First-principles data

Ca2ScF7 in P2_1/c by HSE06 => theoretical direct band gap 9.09 eV, theoretical band gap with SOC 9.05 eV
Pb7Bi4Se13 in C2/m by r²SCAN+rVV10 shifted to the HSE06 gap => theoretical onset energy in excess of the band gap Eg 0.42 eV, photon energy hν at the 10 per micron onset of direct absorption 1.82 eV, direct-transition absorption coefficient α(589 nm) 27 per μm, ideal solar cell efficiency for a 0.5 μm thick absorber with direct absorption only 21.5 %